Calculated properties

At the DFT (r2SCAN) level, monoclinic AgPt2Si [C2/m] (fixed RhPt2Si cell) shows an average DOS within approximately ±0.2 eV of the Fermi level of 0.255 states/eV per atom. At the DFT-LDA level, orthorhombic MnFeB2 [Imm2] shows an average DOS within approximately ±0.2 eV of the Fermi level of 0.684 states/eV per atom and an average band velocity magnitude at EF of 2.603 10⁵ m/s. At the rev-vdW-DF2 level, trigonal Ti3TaSn2 [P-3m1] shows an average DOS within approximately ±0.2 eV of the Fermi level of 0.755 states/eV per atom. At the DFT (PBEsol) level, orthorhombic nickel germanide [Pnma] (biaxially strained by +0.8% in the (010) plane) shows an average DOS within approximately ±0.2 eV of the Fermi level of 0.311 states/eV per atom, an energy relative to the unstrained structure of 0.556 meV atom⁻¹ and an average in-plane stress (σxx + σyy)/2 (tensile > 0) of 0.804 GPa. According to hybrid DFT (HSE06), tetragonal Sc2TiAuC [P4/mmm] (at p = 4 GPa) has an average DOS within approximately ±0.2 eV of the Fermi level of 0.404 states/eV per atom. At the DFT (PBEsol) level, orthorhombic SnGe3Si [Imm2] shows an average DOS within approximately ±0.2 eV of the Fermi level of 0.043 states/eV per atom, a Hill-averaged shear modulus GH of 40.06 GPa, a VRH-averaged elastic modulus E of 99.51 GPa, a VRH Poisson's ratio of 0.242, a theoretical Vickers hardness (Hv, empirical model) of 6.049 GPa and a longitudinal sound speed in the polycrystalline material of 4.864 km/s. At the WC level, TiRh3 [Pm-3m] (+3% uniaxial strain along [001]) shows an average DOS within approximately ±0.2 eV of the Fermi level of 0.959 states/eV per atom and an average band velocity magnitude at EF of 3.952 10⁵ m/s. At the DFT (r2SCAN) level, FeCo4Mn [P6/mmm] (+2.4% uniaxial strain along [0001], other dimensions held) (remark: doubtful) shows an average DOS within approximately ±0.2 eV of the Fermi level of 0.894 states/eV per atom, a spin polarization near EF of -51.06 %, a maximum site-projected spin moment of 3.998 Bohr magnetons, an energy relative to the unstrained structure of 6.409 meV atom⁻¹ and a stress along the uniaxial loading direction (positive for tension) of 5.731 GPa. At the DFT (r2SCAN) level, hexagonal Mg3Pt2PdGa3 [P-62m] (remark: doubtful) shows an average DOS within approximately ±0.2 eV of the Fermi level of 0.278 states/eV per atom. At the DFT (PBEsol) level, hexagonal NbNiAg [P6_3/mmc] shows an average DOS within approximately ±0.2 eV of the Fermi level of 0.848 states/eV per atom. According to HISS+SOC, monoclinic Ti4PAsBiSb [P2/m] (biaxially strained by +3% in the (001) plane, cell otherwise fixed) has an average DOS within approximately ±0.2 eV of the Fermi level of 0.385 states/eV per atom, an energy relative to the unstrained structure of 26.12 meV atom⁻¹ and an average in-plane stress (σxx + σyy)/2 (tensile > 0) of 6.984 GPa. According to HSE12s, hexagonal HfZnNiAl [P6_3mc] has an average DOS within approximately ±0.2 eV of the Fermi level of 0.247 states/eV per atom.